Computed values

compound & space group & system & method & remark & result \\
\hline
pair of neutral Ga atoms in vacuum & - & lowest electronic state found, head-on collision, by centre-of-mass energy & scalar-relativistic ωB97M-V & not checked against measurements & apsis of the collision at 1000 eV 0.569 Å; apsis of the collision at 3000 eV 0.3963 Å \\
gaseous MoBr5⁻ & - & anion of: molybdenum pentabromide & ωB97M-V//ωB97X-D3(BJ) & - & spin multiplicity of the ground state 3 \\
gas-phase dissociative electron attachment e⁻ + BEt3 → BEt2⁻ + C2H5 & - & - & CCSD(T)//ωB97X-D3(BJ) & not checked against measurements & thermochemical threshold at 0 K 3.89 eV \\
monoclinic HfO2 & P21/c & Sr on Hf's site, net spin 1 μB at charge +1 and 0 μB at charge 0, in a metastable form at charge 0 & DD-r²SCAN + one-dimensional multiphonon theory with HSE06 coupling & the host also self-traps holes; from an extrapolated curve; near or past the s-wave limit, so it only shows fast capture; such values missed their lab check badly, and real capture can be far faster & direct non-radiative multiphonon capture cross-section for holes at 300 K, defect initially in charge state 0 6e-14 cm² \\
one He atom on free-standing graphene with a ten-atom hole (two fused rings) whose 8 rim atoms each carry one H & - & - & transition-state theory on RPBE-D3(0) on r²SCAN+rVV10 geometries & not checked against measurements; rough, by a factor of ten or more; no tunnelling & decadic logarithm of the sheet penetration rate (s⁻¹ per opening, from free gas at 1 bar, 25 °C) 6.4; decadic logarithm of the sheet penetration rate (s⁻¹ per opening, from free gas at 1 bar, 400 °C) 7.2 \\
adsorbed Mo monomer on compressively strained Cu(110) (1.5%, biaxial) & - & - & transition-state theory on RPBE with r²SCAN+rVV10's prefactor & not checked against measurements; the adatom is metastable, as it's lower once it enters or rearranges the surface; functionals disagree on its spin; only a scale, as the barrier is under 3 kT & hopping rate per path in the easiest direction at 400 °C 1.3e+11 s⁻¹ \\
single Mo atom on free-standing monolayer 1H-MoSe$_2$ with one Se of the top layer substituted by O & - & - & RPBE on r²SCAN+rVV10 geometries & not checked against measurements; assumes that the spin changes freely & barrier to cross the sheet from its most stable binding site 1.84 eV \\
neutral Mn atom interacting with a neutral Cs atom in vacuum & - & lowest electronic state found, head-on collision, by centre-of-mass energy & scalar-relativistic MP2 & not checked against measurements; less sure, as one determinant describes the pair poorly; far from CCSD(T), as second order isn't enough & apsis of the collision at 10 eV 1.680 Å \\
a-TiO$_2$ with a surface OH coverage of 4.1 per nm² & - & reaction O-H* + MoO2Cl2 → O-MoO2Cl* + HCl, 1.46 nm² cell & r²SCAN+rVV10 & one patch of a glass that a learned potential made & Bader charge on the reacting H atom in the transition state 0.48 e; Bader charge on the reacting Mo atom in the transition state 2.61 e; Bader charge on the reacting Cl atom in the transition state -0.54 e \\
m-ZrO$_2$ ($\bar{1}$11) slab in vacuum (P21/c, 6 cation layers) & - & bare, doped with 1 La for Zr and 1 interstitial H per 44 Å² cell, dopants in the second cation layer & one-shot HSE06 on r²SCAN+rVV10 orbitals and geometries & not checked against measurements & dissolution energy of hexagonal La$_2$O$_3$ together with H$_2$O (displaced host cations form monoclinic ZrO$_2$) 0.823 eV per La \\
amorphous Ga-Zn oxide (Ga:Zn = 1:5) & - & O atom (bonded to 4 Zn; 2.83 Å from the defect) at an O vacancy holding one H (charge -1; as H on metal; the missing O was bonded to 4 Zn; nearest metals Zn at 1.7 Å, Zn at 2.1 Å, Zn at 2.2 Å, Zn at 2.7 Å and Ga at 3.1 Å) & r²SCAN & such values missed their lab check; a learned potential made the glass; it may ionize in a larger cell; metals trap two of the electrons, and in HSE06 such forms are almost never as stable as charge +1 & ¹⁷O quadrupole coupling constant (C_Q) 4.89 MHz; η (EFG) 0.10 \\
a-Al$_2$O$_3$ with a surface OH coverage of 7.2 per nm² & - & reaction PhCOOH → C7H5O2* + H* (by O-H scission; PhCOOH = benzoic acid), 1.11 nm² cell & rev-vdW-DF2//r²SCAN+rVV10 & r2SCAN+rVV10 missed its lab check on barriers; one patch of a glass that a learned potential made; other bonds change too; the slab has a lower form & E$_{TS}$ relative to the separated reactants -1.18 eV \\
Co(0001) (clean surface) & - & HfCl4 adsorbed on a full inhibitor layer of acetic acid (bound by AcOH → C2H3O2* + ½ H2; 6.8 per nm²), less one molecule per cell,, 1.47 nm² cell & transition-state theory on r²SCAN+rVV10 & not checked against measurements; the inhibitors move aside, over an unknown barrier; with estimated vibrations & Arrhenius E$_a$ for molecular desorption at 250 °C 2.22 eV; log10(A$_{des}$ / s⁻¹) for molecular desorption at 250 °C 17.5; decadic logarithm of the molecular desorption rate constant in s⁻¹ at 150 °C -9.0; decadic logarithm of the molecular desorption rate constant in s⁻¹ at 250 °C -3.9; decadic logarithm of the molecular desorption rate constant in s⁻¹ at 350 °C -0.5 \\
monoclinic SrIn$_4$ & C2/m, no. 12 & r2SCAN structure, axes b < c < a & r²SCAN + SOC + Boltzmann transport with a constant mean free path & the same calculation in r2SCAN missed its lab check; the mean Hall coefficient's sign depends on the scattering that is assumed; so anisotropic that a polycrystal's value can lie far from the mean & directional mean of the ordinary Hall coefficient for ω$_{cτ}$ ≪ 1 at 295 K (R$_H$ < 0 for electrons) -1.86 ×10⁻¹⁰ m³/C \\
bare TiN(100) & - & reaction SiH3(NSi2H6) → SiH3* + NSi2H6*, 1.16 nm² cell & r²SCAN+rVV10 & not checked against measurements; the product isn't quite the equation's & ΔE$_r$ for forming the adsorbed products from the non-interacting reactants -1.86 eV \\
AlHI$_2$ adspecies on the Al termination of Al$_3$Ti(110) & - & - & rev-vdW-DF2 & - & ZPE change on adsorption 0.02 eV; Bader net charge Q$_{ads}$ -1.20 e; adsorbate-induced work function change, one adsorbate per 1.4 nm² 0.26 eV; maximum harmonic vibrational wavenumber of the adsorbate 1265 cm^-1 \\